We ran TPSS on Sr2HfZrO6 (I4/m) and found that its average electron effective mass is 0.66 m0.

We ran vdW-DF on RbK2Mn2F7 (I4/mmm) (+0.5% biaxial strain parallel to (001)) (remark: not the ground state) and found that its average electron effective mass is 3.03 m0.

We ran PBE+D3(BJ) on Hf2Zr2SnS10 (P-3m1) (+0.75% biaxial strain parallel to (0001)) and found that its average electron effective mass is 0.61 m0.

When SrBaTi2O6 (P4/mmm) is calculated with DFT-PBE, the average electron effective mass is 0.60 m0.

We ran DFT-PBEsol on Zn4Se3Te (P3m1) and found that its average electron effective mass is 0.09 m0.

We ran DFT-PBE on Ge6SSe2Te3 (C2) (remark: doubtful: the gap is so narrow that the bands may be inverted) and found that its average electron effective mass is 0.16 m0.

We ran DFT-r2SCAN on cubic perovskite YAlO3 and found that its average electron effective mass is 0.47 m0.

When K5SCl3 (P-62m) is calculated with revPBE, the average electron effective mass is 0.55 m0.